Q: What does DD-PBE0 on r2SCAN geometries give for an extra Sn atom in organosilicate low-k glass (SiCOH) with one methyl group bonded to each Si (q = +1, EF = Eg/2 above the VBM, average of the lowest-energy sites of all cells) (remark: not checked against measurements; the glass is a bond-switching model)?
A: The insertion energy relative to an isolated Sn atom is -0.51 eV.

Task: estimate the r2SCAN molecular dynamics result for one impact of a neutral 50 eV Ar atom on bare Mo(110) (incident at 55° from the normal, on a line that passes 1.28 Å from Mo at the top and 1.59 Å from Mo at the top, slab at 0 K, depths below the host's highest atom, negative above it) (remark: one trajectory, not a mean).
Answer: slab kinetic energy at 26 fs 0.02 eV, slab kinetic energy at 30.4 fs 0.42 eV, slab kinetic energy at 33.3 fs 2.02 eV, slab kinetic energy at 44.8 fs 5.91 eV, slab kinetic energy at 63.6 fs 3.67 eV and slab kinetic energy at 86.5 fs 3.18 eV

Task: estimate the HSE06-D3(BJ)//r2SCAN+rVV10 with a ωB97M-V cluster correction result for the etch step (*Si)GeCl3 + *Si-Cl → *Si-*Si + GeCl4(g), where the two that stay were already bonded before the step (GeCl4 leaving, with a neighbour's Cl; once the site has reacted with 2 HCl) on (2×1) Si0.5Ge0.5(100) with one chlorine atom chemisorbed on each atom of the surface dimers (scission of the 2.43 Å bond at the Ge with starting bonds Ge-Cl 2.15, 2.15, 2.15 Å and Ge-Si 2.43 Å, in-plane cell area 1.22 nm²) (remark: r2SCAN+rVV10 missed its lab check on barriers; includes the strain of a crowded layer; one random arrangement of the alloy).
Answer: energy barrier 2.16 eV and overall Ea (max. rise from any state to a later one, incl. desorption) 2.16 eV

Q: What does HSE give for the complex formed by a vacant nitrogen site and beryllium substituting for aluminum (VN–BeAl) in wurtzite aluminium nitride (charge -1, spin 1/2, about Cs symmetry, nucleus: N with 4 Al at 1.88 to 1.90 Å, 1.9 Å from the atom with the most spin)?
A: The smallest-magnitude principal value of the ¹⁴N hyperfine tensor is 15.9 MHz, the intermediate-magnitude principal value of the ¹⁴N hyperfine tensor is 16.2 MHz, the largest-magnitude principal component of the nitrogen-14 hyperfine interaction is 20.6 MHz and the core spin-polarisation contribution to the ¹⁴N Fermi contact term is -1.06 MHz.

Q: What does HSE06 ΔSCF give for an O atom (bonded to 2 Ge at 1.77 to 1.83 Å with an angle of 134°; 2.8 Å from the defect's centre; 4.8 Å into the amorphous GeO2 from the interface) at an O vacancy (charge 0; 3.5 Å into the amorphous GeO2 from the interface) in a stack of GeO2 on Ge(001) (remark: atoms' shifts narrowly missed their lab check; one small model of the interface)?
A: The defect-induced shift in the O 1s binding energy of the same atom is -0.40 eV.

Q: What does harmonic transition-state theory on rev-vdW-DF2 give for I transfer from adsorbed SiCl2I to the Ni/Si-terminated NiSi(010) surface (unit cell with b < a < c) to give SiCl2* and I* (remark: this method missed its lab check on barriers)?
A: The lg(k_fwd/s⁻¹) at 200 °C is 12.0, the lg(k_fwd/s⁻¹) at 300 °C is 12.2, the lg(k_fwd/s⁻¹) at 400 °C is 12.3 and the log10 of the reverse reaction rate per site in s⁻¹ at unit coverages and 300 °C is 5.1.

Q: What does r²SCAN give for scandium trialuminide (Pm-3m) (L1_2 ordered cubic structure, compression along [110] under uniaxial stress (other components relaxed)) (remark: past the first instability in r2SCAN)?
A: The min. phonon freq. (18% compressive strain, small-supercell q-points, excl. Γ acoustic modes, imaginary if < 0) is -1.73 THz, the min. phonon freq. (20% compressive strain, small-supercell q-points, excl. Γ acoustic modes, imaginary if < 0) is -3.53 THz and the min. phonon freq. (30% compressive strain, small-supercell q-points, excl. Γ acoustic modes, imaginary if < 0) is -10.51 THz.

Q: What does ωB97M-V//r2SCAN+rVV10 give for WF6 on the clean SrO-terminated tetragonal SrTiO3(001) surface (intact molecule, surface coverage 0.83 nm^-2) (remark: not checked against measurements; the real surface's reconstruction is left out)?
A: The adsorption energy E_ads (negative = exothermic) is -4.65 eV.

Task: estimate the r²SCAN result for interstitial Rh in amorphous SrTiO3 (charge state +3, averaged over the lowest-energy site in each cell) (remark: this method missed its lab check; a learned potential made the glass).
Answer: d_min(Rh–X), X = any neighbouring atom 1.96 Å

Task: estimate the HSE result for the complex formed by silicon substituting for zirconium and silicon substituting for zirconium (SiZr–SiZr) in monoclinic zirconium oxide (charge +1, spin 1/2, about C1 symmetry, nucleus: Zr with 7 O at 2.04 to 2.37 Å, 2.16 Å from the atom with the most spin) (remark: the isotropic part lacks core polarization).
Answer: ⁹¹Zr anisotropic hyperfine coupling constant b (A∥ = a + 2b) -0.40 MHz

Q: What does r2SCAN+rVV10 give for one NH3 molecule in hydrogenated silicon-rich silicon nitride (SRN, a-SiN:H, H atomic fraction 13%) represented by Si52N56H16 (at the TS, bottleneck of one cell, d(center–nearest atom) = 1.74 Å in the unperturbed host, guest–host d_min = 1.57 Å for H···N) (remark: the glass is a bond-switching model; for the intact gas, which may also react with the glass; the gas reacts beyond the saddle; a lower path may be missing)?
A: The highest harmonic frequency of the guest (host atoms fixed) is 3410 cm-1, the guest harm. vib. freq. (2nd highest, glass fixed) is 3330 cm-1, the guest harm. vib. freq. (3rd highest, glass fixed) is 2550 cm-1, the rigid-host harmonic frequency ω of guest mode 4 (in descending order of frequency) is 1680 cm-1, the rigid-host harmonic frequency ω of guest mode 5 (in descending order of frequency) is 1460 cm-1 and the rigid-host harmonic frequency ω of guest mode 6 (in descending order of frequency) is 1370 cm-1.

Task: estimate the ωB97M(2) with measured sublimation enthalpies and rev-vdW-DF2's formation energy of the solid result for the deposition of TiSi(s) from TiBr4(g) and 3 SiH3CH3(g), releasing 2 SiBr2(g), 3 H2(g) and 3 CH4(g) (remark: the same calculation in ωB97M-V missed its lab check).
Answer: ΔrH(298 K) 1.98 eV

Q: What does r²SCAN give for a free-standing 1.48 nm thick (110) film of OsAl (Pm-3m) (7 atomic layers, 300 K, current along [001]) (remark: not checked against measurements)?
A: The ballistic conductance per unit width for a Fermi level shift of -0.2 eV is 22.9 G₀/nm, the ballistic conductance per unit width for a Fermi level shift of -0.1 eV is 22.2 G₀/nm, the ballistic conductance per unit width for a Fermi level shift of +0.1 eV is 21.3 G₀/nm and the ballistic conductance per unit width for a Fermi level shift of +0.2 eV is 19.9 G₀/nm.

Q: What does LAK on r2SCAN geometries give for an In atom (bonded to 6 O at 2.06 to 2.41 Å) in amorphous indium gallium zinc oxide with an atomic ratio of In:Ga:Zn = 3:2:1 (undefected host, quenched structure no. 8) (remark: such values missed their lab check, which had only other elements; a learned potential made the glass)?
A: The ¹¹⁵In quadrupolar coupling constant C_Q is -248 MHz.

Q: What does ωB97M-V//ωB97X-D3(BJ) give for the gas-phase dissociative ionization e⁻ + MnCp(CO)(NH3) → MnCp(NH3) + CO⁺ + 2 e⁻ (remark: not checked against measurements; a ground state's spin is unsure)?
A: The thermodynamic threshold (T = 0 K) is 14.83 eV.

Q: What does LAK on r2SCAN geometries give for a Ga atom (with a share of the trapped electrons; neighbours O at 1.81, 1.86 and 1.88 Å; nearest metal Zn at 2.60 Å; 1.24 Å from the defect) at an O vacancy (charge 0; the missing O was bonded to 2 Ga and 1 Zn; nearest metals Ga at 1.2 Å, Ga at 1.6 Å, Zn at 2.1 Å, Zn at 2.8 Å and Ga at 3.2 Å) in amorphous Ga-Zn mixed oxide with a molar Ga-to-Zn ratio of 1:1 (remark: such values missed their lab check; a learned potential made the glass; the sign means little, as η is near 1)?
A: The gallium-71 quadrupolar coupling C_Q is 11.7 MHz and the electric-field-gradient (EFG) asymmetry η is 0.99.

Task: estimate the r2SCAN molecular dynamics result for the recoil ejection of HfCl from the surface of monoclinic HfO2(-111), initially bare, with O replaced by 2 Cl at 0.8 per nm² (kick away from the surface along its normal, on HfCl as a whole incl. bridging ligands, 5 Hf-O, 1 Hf-Cl and 1 Cl-Hf anchoring bonds, Hf 1.77 Å below the topmost atom, 1.31 nm² cell, 0 K) (remark: not checked against measurements; may be off, as the trajectory didn't conserve energy well).
Answer: est. post-escape outward K.E. of HfCl2O (recoil energy 19.6 eV) 0.50 eV

Q: What does r2SCAN+rVV10 give for an isolated slab with 6 metal-atom layers built from bulk ferroelectric Pca21 Hf0.5Zr0.5O2 in the (100) orientation (c-axis polar, Hf and Zr planes alternating, (1×2) cell, no adsorbates, 2 Sc substituted for Hf and 1 O vacancy in each 51 Å² cell, dopants in the first cation layer at the face of lower vacuum level before doping) (remark: not checked against measurements)?
A: The average ECN of Sc is 4.05, the average nearest-neighbor bond length of Sc is 1.985 Å, the avg. Sc partial charge (Bader) is 2.04 e, the d_min(Sc–Sc) is 3.69 Å, the separation of the closest Sc–V_O pair is 2.42 Å and the mean Δ(bond vector) far from dopants is 0.01 Å.

Q: What does LAK on r2SCAN geometries give for an O atom (of a hydroxyl; neighbours Ga at 1.88 Å (which has 4 O), Ga at 1.92 Å (4 O); H at 0.976 Å; 0.98 Å from the defect) at an O vacancy holding two H (charge +2; as one H on metal and a hydroxyl; the missing O was bonded to 3 Ga; nearest metals Ga at 1.8 Å, Ga at 1.9 Å, Ga at 2.3 Å, Ga at 3.0 Å and Ga at 3.7 Å) in Ga2O3 (amorphous) (remark: such values missed their lab check; a learned potential made the glass; the sign means little, as η is near 1)?
A: The C_Q(¹⁷O) is 7.69 MHz and the electric-field-gradient (EFG) asymmetry η is 0.92.

Task: estimate the r²SCAN result for an O atom (bonded to 1 Ga and 2 Zn; to 1 Ga and 3 Zn without the defect; 2.95 Å from the defect) at an O vacancy (charge +2; the missing O was bonded to 2 Ga and 1 Zn; nearest metals Zn at 2.4 Å, Ga at 2.5 Å, Ga at 2.8 Å, Ga at 2.9 Å and Zn at 3.3 Å) in amorphous Ga-Zn mixed oxide with a molar Ga-to-Zn ratio of 2:1 (remark: not checked against measurements; a learned potential made the glass; without the cell's charged background, about 0.2 eV higher per unit of positive charge; with the core hole its sign may differ).
Answer: initial-state contribution to the O 1s binding energy shift from the average over O atoms in the defect-free film -0.50 eV and O 1s binding energy shift in the initial-state approximation, relative to the same atom without the defect -0.33 eV

Q: What does r2SCAN ΔSCF on HSE06 geometries give for an O atom (bonded to 1 H at 0.96 Å, 1 Al at 1.91 Å and 1 In at 2.11 Å; bonded to the added H; 0.6 Å into the amorphous In3GaZn2O8 from the interface) at an In vacancy with added 2 H (charge -1; 2.0 Å into the amorphous In3GaZn2O8 from the interface) in a stack of amorphous In3GaZn2O8 with an amorphous Al2O3 overlayer (remark: atoms' shifts narrowly missed their lab check; one small model of the interface)?
A: The defect-induced shift in the O 1s binding energy of the same atom is 1.50 eV.

Task: estimate the GGA-PBEsol result for W at the Ir(111)‖3C-SiC(111) coincidence interface, SiC being Si-terminated (area per solute 0.77 nm², supercell with 4:3 surface cells, rotation angle 30°, in-plane strains in SiC of 1.9% and 1.9%) (remark: the same calculation in r2SCAN missed its lab check; an idealized interface, with no sites tried inside the SiC; the conductor would break within itself first).
Answer: free-surface minus interface segregation energy per solute atom (Rice-Wang, negative = embrittling), with the solute on the Ir fracture surface -0.26 eV

Task: estimate the rev-vdW-DF2 result for atomic H adsorbed on Al-terminated γ-TiAl(110) precovered with 17.5 F per nm² (cell cross-section 1.37 nm^2) (remark: the surface itself rearranges; the layer has a lower arrangement that the search missed; the search may have missed a lower arrangement of the layer; may include a further rebuilding of the surface).
Answer: d(H_ads–Ti_surf), shortest 1.89 Å and d(H_ads–Al_surf), shortest 1.96 Å

Task: estimate the ωB97M-V without VV10//ωB97X-D3(BJ) result for gaseous Co(CO)2(NO)(thf) (name: dicarbonyl(nitrosyl)(tetrahydrofuran)cobalt) (remark: spin-contaminated).
Answer: magnitude of the dipole moment 5.62 D

Task: estimate the harmonic transition-state theory on rev-vdW-DF2 result for the reaction Si3H8* → SiH3SiHSiH3* + H* on Co/Si-terminated CoSi(100) precovered with 1.9 (Cp) per nm² (1.56 nm² cell) (remark: this method missed its lab check on clean surfaces' barriers; an adsorbate has partly split; an adsorbed state may be short-lived; it may split as it lands).
Answer: lg(k_fwd/s⁻¹) at 200 °C 10.4, lg(k_fwd/s⁻¹) at 300 °C 11.0 and lg(k_fwd/s⁻¹) at 400 °C 11.4

Task: estimate the PBEsol on rescaled r2SCAN geometries result for a free-standing 0.64 nm diameter [2-1-10] nanowire of Re (P63/mmc) (6 atoms per repeat) (remark: this method missed its lab check on elements' work functions).
Answer: electron work function 4.40 eV

Task: estimate the rev-vdW-DF2//r2SCAN+rVV10 result for the etch step (*N)SiF3 + HCl(g) → *NH + SiClF3(g) (HCl breaking the last Si-N back bond; once the site has reacted with 2 HF) on β-Si3N4(0001) with 6.0 OH and 6.0 NH per nm² (1.50 nm² cell) (remark: not checked against measurements; a proton is already shared or passed in the adsorbed state; other bonds change too; the reference surface relaxed to a lower form; the surface is metastable, as it has a lower form).
Answer: initial-state adsorption energy Ead (negative for binding) -0.81 eV

Q: What does HSE06-D3(BJ)//r2SCAN+rVV10 with a CCSD(T) cluster correction give for the etch step (*C)3Si• + CF4(g) → (*C)3SiF + CF3(g) (the dangling bond taking F from CF4) on H-terminated 4H-SiC(0001) (one H per surface Si atom) (supercell cross-section 0.98 nm²) (remark: not checked against measurements; on the hexagonally stacked one of this polytype's two terraces)?
A: The initial-state adsorption energy Ead (negative for binding) is -0.12 eV, the ΔE_rxn with reactants and products at infinite separation is -1.16 eV, the reaction energy from separated reactants to adsorbed products is -1.31 eV and the desorption energy E_des of the volatile product is 0.15 eV.

Q: What does LAK on r2SCAN geometries give for an O atom (bonded to 1 In, 1 Ga and 2 Zn; 1.89 Å from the defect) at an O vacancy (charge 0; the missing O was bonded to 2 In and 2 Zn; nearest metals In at 1.8 Å, In at 1.9 Å, Zn at 2.0 Å, Zn at 2.6 Å and Ga at 3.7 Å) in amorphous indium gallium zinc oxide with an atomic ratio of In:Ga:Zn = 5:1:6 (remark: such values missed their lab check; a learned potential made the glass)?
A: The C_Q(¹⁷O) is 1.56 MHz.

Q: What does HSE06 ΔSCF on r2SCAN+rVV10 geometries give for a C atom (in C6H15O6Si; bonded to H, 2 O and C) of the adsorbed product of the step O-Si(OEt)3* + O3 → O-Si(OEt)2(OCHMe-OOOH)* (earlier: Si(OEt)4 binds at O-H and loses OEt as EtOH) on α-cristobalite SiO2(101) with 4.9 single silanols per nm² (coverage 0.61 per nm²) (remark: not checked against measurements; the product may have lower forms)?
A: The ΔEB C 1s (ref. C bonded to 2 H, O and C in gaseous TEOS) is 2.21 eV.

Q: What does BEEF-vdW on rescaled rev-vdW-DF2 geometries give for a layer of N adatoms on Si-terminated NbSi2(10-12) (4.9 × 10¹⁴ N atoms/cm²) (remark: the same calculation in rev-vdW-DF2 missed its lab check on pure metals)?
A: The average binding energy per N with μ_N = E(NH3, g) − (3/2) E(H2, g), negative if exothermic is -0.10 eV.

Q: What does HSE06 on r2SCAN+rVV10 geometries give for antipolar orthorhombic (Pbca) HfO2 with Ce on 12.5% of the cation sites (clamped to the polar phase's (001) plane at 0% biaxial strain, in its own lowest orientation, one quasi-random Hf28Ce4O64 cell) (remark: not checked against measurements)?
A: The calculated band gap (counting any defect levels) is 3.96 eV.